First-principles data

G₀W₀@r2SCAN gives defect chalcopyrite CdGa2Te4 a minimum direct gap from r²SCAN-based G₀W₀ of 2.27 eV and an energy difference between the lowest direct and fundamental quasiparticle gaps (G₀W₀, r²SCAN starting point) of 0.00 eV.
G₀W₀@r2SCAN gives Ca2MgP2 (space group #62) (start: r²SCAN) a minimum direct gap from r²SCAN-based G₀W₀ of 2.52 eV and an energy difference between the lowest direct and fundamental quasiparticle gaps (G₀W₀, r²SCAN starting point) of 0.00 eV.
G₀W₀@r2SCAN gives La2O2Te (space group I4/mmm) a minimum direct gap from r²SCAN-based G₀W₀ of 3.94 eV and an energy difference between the lowest direct and fundamental quasiparticle gaps (G₀W₀, r²SCAN starting point) of 0.59 eV.
G₀W₀@r2SCAN gives SbPO4 (space group P21/m) (start: r²SCAN) a minimum direct gap from r²SCAN-based G₀W₀ of 7.08 eV and an energy difference between the lowest direct and fundamental quasiparticle gaps (G₀W₀, r²SCAN starting point) of 0.42 eV.
G₀W₀@r2SCAN predicts that SrAl4O7 (space group #15) has a minimum direct gap from r²SCAN-based G₀W₀ of 6.96 eV and an energy difference between the lowest direct and fundamental quasiparticle gaps (G₀W₀, r²SCAN starting point) of 0.00 eV. Experimentally, SrAl4O7 (C2/c) has an optical gap of 5.11 eV (powder, doped with 15% Dy3+, combustion synthesis, UV absorption).
G₀W₀@r2SCAN gives K2NaInP2 (space group #72) a minimum direct gap from r²SCAN-based G₀W₀ of 2.23 eV and an energy difference between the lowest direct and fundamental quasiparticle gaps (G₀W₀, r²SCAN starting point) of 0.00 eV.
G₀W₀@r2SCAN gives YAlBr6 (space group R3) (start: r²SCAN) a minimum direct gap from r²SCAN-based G₀W₀ of 6.10 eV and an energy difference between the lowest direct and fundamental quasiparticle gaps (G₀W₀, r²SCAN starting point) of 0.02 eV.
G₀W₀@r2SCAN predicts that Sr3LaSbTe3 (space group #123) (start: r²SCAN) has a minimum direct gap from r²SCAN-based G₀W₀ of 0.61 eV and an energy difference between the lowest direct and fundamental quasiparticle gaps (G₀W₀, r²SCAN starting point) of 0.00 eV.
G₀W₀@r2SCAN gives Y3Cl7 (space group #156) (start: r²SCAN) a minimum direct gap from r²SCAN-based G₀W₀ of 2.62 eV and an energy difference between the lowest direct and fundamental quasiparticle gaps (G₀W₀, r²SCAN starting point) of 0.16 eV.
G₀W₀@r2SCAN gives GeTe (space group #31) (start: r²SCAN) a minimum direct gap from r²SCAN-based G₀W₀ of 0.70 eV and an energy difference between the lowest direct and fundamental quasiparticle gaps (G₀W₀, r²SCAN starting point) of 0.12 eV.
G₀W₀@r2SCAN gives InTeI (space group #156) (start: r²SCAN) a minimum direct gap from r²SCAN-based G₀W₀ of 2.35 eV and an energy difference between the lowest direct and fundamental quasiparticle gaps (G₀W₀, r²SCAN starting point) of 0.00 eV.
G₀W₀@r2SCAN predicts that SrCaAs2 (space group #189) (start: r²SCAN) has a minimum direct gap from r²SCAN-based G₀W₀ of 1.88 eV and an energy difference between the lowest direct and fundamental quasiparticle gaps (G₀W₀, r²SCAN starting point) of 0.84 eV.
G₀W₀@r2SCAN gives LiIn2PS2 (space group #119) (start: r²SCAN) a minimum direct gap from r²SCAN-based G₀W₀ of 2.48 eV and an energy difference between the lowest direct and fundamental quasiparticle gaps (G₀W₀, r²SCAN starting point) of 0.00 eV.
G₀W₀@r2SCAN gives Mg2CdAs2 (space group #156) (start: r²SCAN) a minimum direct gap from r²SCAN-based G₀W₀ of 1.22 eV and an energy difference between the lowest direct and fundamental quasiparticle gaps (G₀W₀, r²SCAN starting point) of 0.02 eV.
G₀W₀@r2SCAN gives RbHClF (space group Ima2) a minimum direct gap from r²SCAN-based G₀W₀ of 8.62 eV and an energy difference between the lowest direct and fundamental quasiparticle gaps (G₀W₀, r²SCAN starting point) of 0.00 eV.
G₀W₀@r2SCAN gives K2AuAs (space group #63) (start: r²SCAN) a minimum direct gap from r²SCAN-based G₀W₀ of 1.96 eV and an energy difference between the lowest direct and fundamental quasiparticle gaps (G₀W₀, r²SCAN starting point) of 0.05 eV.